DFT results

Calculations on a free-standing (111) film of 5 cation layers cut from cubic P-43m HfO2 (with 2 × (O replaced by NH) on each face per 44 Å² cell) with r²SCAN+rVV10 (remark: not checked against measurements; the film left that phase as it relaxed, and what it became depends on the search) yield an excess stress per face along the cell's 7.16 Å edge (positive if tensile) of 1.17 N/m, an excess stress per face perpendicular to the cell's 7.16 Å edge (positive if tensile) of 1.86 N/m and a magnitude of the shear excess stress per face along the cell's 7.16 Å edge of 1.49 N/m.

With scalar-relativistic r²SCAN, we obtain for the calcium–yttrium neutral-atom pair in isolation (minimum-energy electronic state among those found) a highest occupied orbital energy (1.2 Å apart) of -3.50 eV, a highest occupied orbital energy (1.3 Å apart) of -3.38 eV, a highest occupied orbital energy (1.4 Å apart) of -3.13 eV, a highest occupied orbital energy (1.5 Å apart) of -2.74 eV, a highest occupied orbital energy (1.6 Å apart) of -2.47 eV and a highest occupied orbital energy (1.8 Å apart) of -2.24 eV.

Calculations on a Zn atom (bonded to 4 O at 1.87 to 2.13 Å) in In-Ga-Zn oxide (amorphous, 1:3:2 metal atomic ratio) (quenched, defect-free, sample ID 3) with HSE06 on r²SCAN geometries (remark: such values missed their lab check; a learned potential made the glass) yield a quadrupole coupling C_Q of ⁶⁷Zn of 29.8 MHz.

Calculations on C2H5(ads) → CH3CH(ads) + H(ads) on Si-terminated Mo5Si3(110) with optB88-vdW//rev-vdW-DF2 (remark: the same calculation in rev-vdW-DF2 missed its lab check; the barrier may be too low, as DFT didn't follow the whole path) yield an activation barrier from the adsorbed reactant of 0.83 eV.

Calculations on perovskite-phase CaTiO3 with Ti and O vacancies (1 and 2, respectively, per 8 formula units) (most favorable arrangement found, cell and ions relaxed, space group P1, pseudo-cubic axes with a ≤ b ≤ c, monodomain fixed-strain response at 0 K) with r²SCAN+rVV10 with PBEsol's Born charges and ε∞ (remark: this method missed its lab check; the cell is polar, so this may be a frozen ferroelectric's response; r2SCAN+rVV10 overestimates undoped CaTiO3's permittivity) yield a mean static permittivity of 77.8, a static permittivity along a of 63.8, a static permittivity along b of 69.9 and a static permittivity along c of 99.8.

With ωB97M-V//r²SCAN+rVV10, we obtain for HCHO/hydroxylated anatase TiO2(001), terminal OH density 4.7 nm⁻² (coverage 0.78 per nm², reacted: CH3O2 (with OH from the surface, on Ti)) (remark: not checked against measurements; the real surface's reconstruction is left out; other products may be lower) a reactive adsorption energy from the gas (negative if exothermic) of -0.99 eV.

Calculations on [MoO2(C4H3O6)(OH)(H2O)]2- (solvent: water) (distorted octahedral, singlet, ligand bound by 1 alcohol O and 1 carboxyl O, protonated at alcohol O; ligand, in any protonation state: L-tartrate) with ωB97M-V/SMD//B3LYP-D4 with no outer waters yield an intrinsic atomic orbital charge on Mo of 1.86 e, an intrinsic atomic orbital charge on the L-tartrate ligand of -2.12 e, an intrinsic atomic orbital charge on the water ligand of 0.02 e, an intrinsic atomic orbital charge on the hydroxide ligand of -0.43 e, a mean intrinsic atomic orbital charge per oxo ligand of -0.67 e and an intrinsic atomic orbital charge on the most positive H of 0.413 e.

Calculations on the reaction TiCl4 → TiCl3* + Cl* (with one of the surface's OH pulled off it and onto the Ti, so that the unit has no bond to the surface) on Cu2O(100) with 5.6 bridging OH per nm² (a model of copper's native oxide) (1.43 nm² cell, gas at 10 Pa) with transition-state theory on r²SCAN+rVV10 (remark: this method missed its lab check on sticking probabilities; includes a rearrangement of the surface) yield a log10 of the prefactor of the reaction from the adsorbed state in s⁻¹ (250 °C) of 12.3 and a log10 of the rate constant of the reaction from the adsorbed state in s⁻¹ (250 °C) of 11.9.

With PBE0-D3(BJ), we obtain for gaseous Ge(OH)2 a dipole moment of 1.93 D, a HOMO energy of -7.77 eV, a calculated HOMO-LUMO gap of 6.12 eV, a zero-point energy of 71.6 kJ/mol, a standard entropy at 298 K of 284 J/(mol K) and a harmonic wavenumber of the strongest infrared band of 420 cm-1.

Calculations on the gas-phase DEA channel Fe(OH) + e⁻ → Fe⁻ + OH with r²SCAN-D4//ωB97X-D3(BJ) (remark: not checked against measurements; a ground state's spin is unsure) yield a thermochemical threshold energy at 0 K of 3.28 eV.

Calculations on the second transition state in the aqueous cleavage of the Si-N bond of Si(OH)2-NH in the ring Si(OH)2NH(SiH2NH)2 (a cluster model of silicon nitride) by F⁻ (3 further explicit waters, etchant at 1 mol/L, associative path; at this point: H transfer) with ωB97M-V/SMD//B3LYP-D4 yield a Si-N Wiberg bond order (bond to the leaving group) of 0.48, an intrinsic atomic orbital charge on the central Si of 1.83 e and an intrinsic atomic orbital charge on the leaving N of -1.07 e.

With r²SCAN+rVV10, we obtain for Hf0.5Zr0.5O2:Y,F (Pbcn, Y cation fraction 6.25%, F anion fraction 3.12%) (zero external stress, random alloy modelled by one Hf15Zr15Y2O62F2 SQS) a volume per cation site of 36.81 Å³.

Calculations on wurtzite GaN:Ti with 12.5% cation-site substitution and 4.17% of cation sites vacant for charge compensation (zero external stress, random alloy modelled by one Ga40Ti6N48 SQS) with r²SCAN+rVV10 (remark: not checked against measurements) yield a static permittivity perpendicular to c (at fixed strain) of 10.31 and a static permittivity along c (at fixed strain) of 11.49.

With RPBE + defect scattering theory, we obtain for Si vacancy in YSi in Cmcm (remark: not checked against measurements; it's magnetic in only some functionals) a residual resistivity in the dilute limit (averaged over directions) of 69.7 μΩ cm per at.%.

Calculations on an In atom (neighbours O at 2.07, 2.14, 2.18 and 2.25 Å; H at 1.83 Å; nearest metal Zn at 2.98 Å; 1.83 Å from the defect) at an O vacancy holding two H (charge +1; as two H on metals; the missing O was bonded to 2 In and 1 Zn; nearest metals Zn at 1.8 Å, In at 2.1 Å, In at 2.2 Å, In at 3.2 Å and In at 3.4 Å) in amorphous indium-zinc oxide (1:1 In:Zn) with LAK on r²SCAN geometries (remark: a learned potential made the glass; the structure isn't a minimum in HSE06; the isotropic part lacks core polarization; this form is never the stable one in HSE06) yield an isotropic ¹¹⁵In hyperfine coupling of 32.0 MHz, a principal ¹¹⁵In hyperfine value (smallest in size) of 26.5 MHz, a principal ¹¹⁵In hyperfine value (middle in size) of 27.6 MHz and a principal ¹¹⁵In hyperfine value (largest in size) of 41.8 MHz.

With r2SCAN meta-GGA, we obtain for a P(Si)-O(i) pair in 4H-SiC (minimum-energy configuration at every charge state) (remark: not checked against measurements) a lowest principal value of the elastic dipole (positive if it expands the crystal) (charge -1, Fermi level at the valence band top) of 7.3 eV, a middle principal value of the elastic dipole (positive if it expands the crystal) (charge -1, Fermi level at the valence band top) of 9.9 eV and a highest principal value of the elastic dipole (positive if it expands the crystal) (charge -1, Fermi level at the valence band top) of 14.2 eV.

Calculations on the reaction O-H* + MoCl5 → O-MoCl4* + HCl at a full inhibitor layer of butanoic acid (bound by nPrCOOH + OH* → C4H7O2* + H2O; 3.4 per nm²), less one molecule per cell, on OH-terminated amorphous SiO2 (4.1 OH nm⁻²) (1.45 nm² supercell) with rev-vdW-DF2//r²SCAN+rVV10 (remark: not checked against measurements; one patch of a glass that a learned potential made; the separated products may be too high; the slab has a lower form) yield a reaction energy (from the separated reactants to the separated products) of -0.53 eV.

With r²SCAN+rVV10, we obtain for the band of the Si-H stretch of SiH bonded to three Si (2 modes per cell) at the reacting site after the step O-H* + MoO2Cl2 → O-MoO2Cl* + HCl on 2×1-reconstructed (100) face of silicon with each row consisting of identically oriented OH–Si–Si–H dimers (cell area 1.2 nm²) (remark: the product may have lower forms) a harmonic wavenumber (intensity-weighted mean) of 2172 cm-1, an anharmonic wavenumber (Morse estimate) of 2093 cm-1 and a harmonic wavenumber with D in place of H of 1562 cm-1.

With rev-vdW-DF2, we obtain for substitutional C at the Co site 3.8 Å below the Si-terminated CoSi2(111) surface a height of C above the clean surface's top atoms of -3.57 Å, a displacement of C from the lattice site of 0.60 Å, a distance from C to the nearest Si of 1.98 Å, a Bader charge of C of -2.18 e and a largest displacement of a host atom of 0.26 Å.

With harmonic transition-state theory on rev-vdW-DF2, we obtain for BH(a) → B(a) + H(a) on the Ir(211) surface predosed with fluorine to a coverage of 14.6 atoms/nm² (surface cell area 1.09 nm²) (remark: this method missed its lab check on clean surfaces' barriers; the layer rearranges into a higher form than its reference, and a lower one may exist; an adsorbed state may be short-lived; the layer has a lower arrangement that the search missed; the layer rearranges into a lower form than its reference; the products may have a lower form, or attract) a log10 of the backward rate constant in s⁻¹ (300 °C, per site at unit coverages) of 13.1.

With HSE06 on r²SCAN geometries, we obtain for InGaZnO4 (R3m) with Zr on 25% of the Zn sites (3.1×10²¹ cm⁻³) (crystal with Ga and Zn in separate layers, periodic array of neutral dopants, at the undoped r2SCAN lattice, no spin-orbit coupling) (remark: this method missed its lab check) an optical effective mass of the electrons of 0.734 m_e and a unscreened plasma energy of 3.39 eV.

With r²SCAN+rVV10//rev-vdW-DF2, we obtain for the bond scission of adsorbed CH3C(C)CH3 that gives CH3C(C)CH2* and H* on ruthenium (10-15) (remark: not checked against measurements) a reaction energy (each species adsorbed separately) of -0.73 eV.

Calculations on hexagonal SiC (4H, P6₃mc) with 3.0×10²¹ P atoms/cm³ occupying 6.25% of the Si positions (periodic array of neutral dopants, site beside 4 C (quasi-cubic), at the undoped r2SCAN lattice, site symmetry 3m) with r2SCAN meta-GGA (remark: not checked against measurements; another form is close in energy, and other methods may prefer it) yield a mean nearest-neighbor distance of P of 1.838 Å, a shortest nearest-neighbor distance of P of 1.824 Å, a longest nearest-neighbor distance of P of 1.843 Å, a displacement of P from the lattice site of 0.00 Å, a mean nearest-neighbor distance of the replaced atom in the undoped host of 1.885 Å and a mean linear lattice strain if the cell were freed of -0.168 %.

Calculations on vacancy-assisted Cu migration in TiC in No. 225 (Ti-site substitutional–vacancy pair, vacancy also on the Ti site) with PBEsol on r²SCAN geometries (remark: the same calculation in r2SCAN missed its lab check; a lower path may be missing) yield an activation energy of diffusion at a fixed vacancy concentration of 1.99 eV.